{"formula": "Pb3HgTe4", "sg": "Cmmm", "xc": "DFT (PBEsol)", "calculated band gap [eV]": 0.00}
{"formula": "CaRhZn2", "sg": "R3m", "xc": "HSE06 hybrid DFT", "calculated band gap [eV]": 0.00}
{"formula": "HfSi3CGe3", "sg": "R3m", "xc": "HSE12", "calculated band gap [eV]": 0.57}
{"formula": "Cu2NiO2", "sg": "P-3m1", "xc": "DFT (PBEsol)", "calculated band gap [eV]": 0.00}
{"formula": "aluminium arsenate", "sg": "I-4", "xc": "r²SCAN+D4", "calculated band gap [eV]": 5.31}
{"formula": "BaPtCdSn2", "sg": "Imm2", "xc": "HSE06 hybrid DFT", "calculated band gap [eV]": 0.00}
{"formula": "K4Ba4As3P", "sg": "P-43m", "xc": "HSE06 hybrid DFT", "calculated band gap [eV]": 1.60}
{"formula": "CaBiO2Cl", "sg": "Cmcm", "case": "fixed PbBiO2Cl cell", "xc": "HSEsol", "calculated band gap [eV]": 4.49}
{"formula": "niobium dioxyfluoride", "sg": "Cc", "expt.": "NbO2F (ReO3 type, Pm-3m): optical gap = 3.1 eV (diffuse reflectance)", "xc": "optB88-vdW", "calculated band gap [eV]": 2.45}
{"formula": "Al2BP3", "sg": "P3m1", "case": "external pressure of 3 GPa", "xc": "TASK", "calculated band gap [eV]": 1.69}
{"formula": "NaY2AgSe4", "sg": "P2/m", "case": "uniaxially strained by -3% along [010]", "xc": "r²SCAN+rVV10", "calculated band gap [eV]": 1.74}
{"formula": "La2NbAsO8", "sg": "I-4m2", "case": "(100) biaxial strain, ε = -1%", "xc": "evGW@r²SCAN", "calculated band gap [eV]": 7.75}